DFT results

According to HSE, As2 Cu1 Li2 Y1 (space group P3m1) has a theoretical direct gap Eg^dir of 1.58 eV.